{"compound": "tetragonal magnesium indium nitride Mg4In2N (110) surface", "space_group": "I41/amd", "system": "7.7 Å film", "method": "HISS", "work function [eV]": 3.65}
{"compound": "tetragonal intermetallic FeAuZn (101) surface", "space_group": "P4/nmm", "system": "11.3 Å film", "method": "r2SCAN+rVV10", "work function [eV]": 4.40}
{"compound": "YRh2B2C", "space_group": "I4/mmm", "system": "(100) surface, 7.5 Å film", "method": "GGA-PBEsol", "work function [eV]": 4.46}
{"compound": "rhombohedral intermetallic Y4PdCu2Zn (11-20) surface", "space_group": "R-3m", "system": "4.9 Å film", "method": "r²SCAN", "work function [eV]": 3.16}
{"compound": "face-centered cubic Ag (311) surface", "system": "12.2 Å film", "method": "PBEsol+D3(BJ)", "work function [eV]": 4.35, "expt.": "Ag (Fm-3m): work function = 4.74 eV"}
{"compound": "hexagonal ordered Ba0.5Sr0.5Au2 (11-20) surface", "space_group": "P6/mmm", "system": "9.5 Å film", "method": "PBEsol+D3(BJ)", "work function [eV]": 3.35}
{"compound": "In4GaAs5", "space_group": "I-4", "system": "(100) surface, 4.7 Å film", "method": "WC", "remark": "doubtful", "work function [eV]": 4.17}
{"compound": "cubic intermetallic ScAuAgGa (110) surface", "space_group": "F-43m", "system": "6.9 Å film", "method": "GGA-PBEsol", "remark": "doubtful: the cells may differ in a second way, such as a distortion that only some of them made, so their differences needn't come from the stated change", "work function [eV]": 4.17}
{"compound": "monoclinic ordered GaAs0.5Sb0.5 (100) surface", "space_group": "P21", "system": "3.8 Å film", "method": "GGA-PBEsol", "remark": "doubtful", "work function [eV]": 4.10}
{"compound": "hexagonal intermetallic PtPd (11-20) surface", "space_group": "P-6m2", "system": "6.8 Å film", "method": "r²SCAN", "work function [eV]": 4.82}
{"compound": "rhombohedral CaC6 (10-10) surface", "system": "3.7 Å film", "method": "r²SCAN", "work function [eV]": 4.60}
{"compound": "orthorhombic intermetallic TiCoSn (100) surface", "space_group": "Pnma", "system": "12.4 Å film", "method": "GGA-PBEsol", "work function [eV]": 4.07}
{"compound": "tetragonal vanadium tungsten silicide V2WSi2 (100) surface", "space_group": "P4/mbm", "system": "9.7 Å film", "method": "LDA", "work function [eV]": 4.67}
{"compound": "Sr2CoPtO6", "space_group": "I4/m", "system": "(100) surface, 5.2 Å film", "method": "GGA-PBEsol", "work function [eV]": 5.14}
{"compound": "rhombohedral YZrPSe (11-20) surface", "space_group": "R3m", "system": "7.5 Å film", "method": "LDA", "work function [eV]": 3.62}
{"compound": "RhCu5", "space_group": "P4/mmm", "system": "(101) surface, 10.0 Å film", "method": "HSE", "work function [eV]": 4.45}
{"compound": "cubic intermetallic CaTl3 (111) surface", "space_group": "Pm-3m", "system": "22.0 Å film", "method": "HSE", "work function [eV]": 3.55}
{"compound": "tetragonal intermetallic V5Al3 (100) surface", "space_group": "I-4m2", "system": "7.4 Å film", "method": "HSE", "work function [eV]": 4.49}
{"compound": "Mn2Ag2AlS6", "system": "(010) film, about 10 Å thick (on the ordered crystal's own axes)", "method": "WC", "work function [eV]": 5.39}
{"compound": "tetragonal intermetallic NbAuAl (110) surface", "space_group": "I4mm", "system": "8.4 Å film", "method": "LDA", "work function [eV]": 4.53}
{"compound": "tetragonal intermetallic TiV2 (110) surface", "space_group": "I4/mmm", "system": "6.4 Å film", "method": "HSEsol", "work function [eV]": 4.84}
{"compound": "monoclinic intermetallic Co2Pt4Ni3 (001) surface", "space_group": "C2/m", "system": "12.8 Å film", "method": "GGA-PBEsol", "work function [eV]": 5.30}
{"compound": "AlB2-type HfB2", "space_group": "P6/mmm", "system": "(10-11) surface, 19.2 Å film", "method": "v2-sregTM", "work function [eV]": 4.36, "expt.": "HfB2 (P6/mmm): work function = 3.85 eV"}
{"compound": "tetragonal hafnium vanadium nitride Hf4VN4 (110) surface", "space_group": "I4/m", "system": "14.6 Å film", "method": "r2SCAN+SOC", "work function [eV]": 2.86}
{"compound": "monoclinic intermetallic Zr2RhAu6 (001) surface", "space_group": "C2/m", "system": "6.2 Å film", "method": "GGA-PBEsol", "work function [eV]": 4.77}
{"compound": "monoclinic intermetallic Rh2In5 (110) surface", "space_group": "C2/m", "system": "11.1 Å film", "method": "r²SCAN", "work function [eV]": 4.22}
{"compound": "tetragonal intermetallic HfIr5Al4 (110) surface", "space_group": "P4/mmm", "system": "4.2 Å film", "method": "BEEF-vdW", "work function [eV]": 4.91}
{"compound": "orthorhombic scandium zirconium nitride Sc4ZrN5 (010) surface", "space_group": "Immm", "system": "4.5 Å film", "method": "HSE12s", "work function [eV]": 2.15}
{"compound": "hexagonal lanthanum zinc germanide La2Zn6Ge3 (10-10) surface", "space_group": "P-62m", "system": "19.7 Å film", "method": "LDA", "work function [eV]": 3.38}
{"compound": "monoclinic lanthanum platinum germanide LaPtGe3 (110) surface", "space_group": "P2/m", "system": "12.0 Å film", "method": "r²SCAN", "work function [eV]": 3.73}
{"compound": "tetragonal intermetallic NbNi2Al (110) surface", "space_group": "P4/mmm", "system": "9.8 Å film", "method": "HSE", "work function [eV]": 4.35}
{"compound": "orthorhombic silver cobalt fluoride AgCoF4 (010) surface", "space_group": "Cmmm", "system": "3.6 Å film", "method": "PBEsol+SOC", "remark": "not the ground state", "work function [eV]": 6.89}